Computed values

## interstitial O near the interface of Al2O3 on GaN(0001), 3.1 Å into the amorphous Al2O3 from interface 1, the Ga face, (0001), of GaN against Al2O3, bonded to 2 Al + 1 O at charge 0, bonded to 3 Al at charge -2
HSE results
remark: one site in one model; this method missed its lab check
isotropic hyperfine coupling constant A_iso of the 17O nucleus with the most spin density, charge state -1: -54.9 MHz